DFT results

compound  symmetry  system  theory  result  lab value
Al4TeSeS2  P3m1  -  r²SCAN0  calculated widest gap near the Fermi level 1.784 eV; calculated gap between filled and empty levels 1.784 eV  -
ReMo2TaS8  Imm2  -  optB88-vdW  calculated widest gap near the Fermi level 0.679 eV; calculated gap between filled and empty levels 0.679 eV  -
ZrO2  P42/nmc  Ta substituting for Zr, 25% Ta  HSE06  calculated widest gap near the Fermi level 3.979 eV; calculated gap between filled and empty levels 0.842 eV; net spin moment of the cell 0.983 μB; largest spin moment on one atom 0.730 μB  undoped ZrO2 (tetragonal, P42/nmc): band gap 5.8 eV
Al2AsSb  R3m  Si at the Al position (next to 1 As and 3 Sb), 1 out of 14  PBE  calculated widest gap near the Fermi level 0.628 eV; calculated gap between filled and empty levels 0.000 eV  -
GaInSe2  P63mc  Br at the Se position (next to 3 Ga), 6.25% Br-doped, under -1.5% (0001) epitaxial strain  LDA  calculated widest gap near the Fermi level 0.394 eV; calculated gap between filled and empty levels 0.000 eV  -
SnPbSTe  R3m  neutral Te vacancy defect, 28-atom simulation cell  PBE  calculated widest gap near the Fermi level 0.451 eV; calculated gap between filled and empty levels 0.000 eV  -
TiZrPb2O6  Pm  neutral native Ti interstitial, 30-atom simulation cell  B3LYP  calculated widest gap near the Fermi level 2.059 eV; calculated gap between filled and empty levels 1.486 eV  -
GeSi2N4  P21/m  -  HSE06  calculated widest gap near the Fermi level 5.149 eV; calculated gap between filled and empty levels 5.149 eV  -